DFT results

HSE06@PBE predicts that HfZrO4 in Pc (+0.75% uniaxial strain along [001]) has a theoretical band-gap energy of 5.72 eV.
LDA gives Al1 B1 C1 Se1 in P3m1 (lattice fixed to that of AlBCS) a theoretical band-gap energy of 0.00 eV.
PET-OMat-S (machine-learned potential) gives PdAuSn2 in P-3m1 an atomic volume of 22.2 Å³ per atom.
PET-OMat-S (machine-learned potential) predicts that Hg3 S2 Se3 Te1 Zn3 in P31m has a ΔH<sub>f</sub> of -0.39 eV/atom.